Calculations on the elementary step OC(O)C(O)CC(O)O* + * → CC(O)C(O)O* + CO<sub>2</sub>* on Cu(111) with harmonic transition-state theory on RPBE//rev-vdW-DF2 yield a log10 of the forward rate constant in s⁻¹ at 200 °C of 8.5, a log10 of the forward rate constant in s⁻¹ at 300 °C of 9.4, a log10 of the forward rate constant in s⁻¹ at 400 °C of 10.0 and a 300 °C reverse rate constant per site at unit coverages, log10(k/s⁻¹) of 1.4.
With r²SCAN+rVV10, we obtain for the reaction Si-C + H2O → Si-OH + H-C of one molecule with one Si-C bond in hydrogenated amorphous silicon carbon nitride (SiCN:H) with 21 at.% H (model composition Si<sub>46</sub>N<sub>32</sub>C<sub>26</sub>H<sub>28</sub>) (at one 1.92 Å bond picked for a low transition state, with the attacked Si bonded to 1 H, 1 N and 2 C, and the leaving C to 1 H and 3 Si at angles of 97°, 112° and 133° to the bond) (remark: this method missed its lab check on reaction energies; the glass is a bond-switching model; this glass's gap and easiest reactions may be those of defects) a Gibbs energy of reaction Δ<sub>r</sub>G (25 °C, all partial pressures 1 bar) of -0.68 eV, a Gibbs energy of reaction Δ<sub>r</sub>G (400 °C, all partial pressures 1 bar) of -0.05 eV and a Gibbs energy of reaction Δ<sub>r</sub>G (900 °C, all partial pressures 1 bar) of 0.78 eV.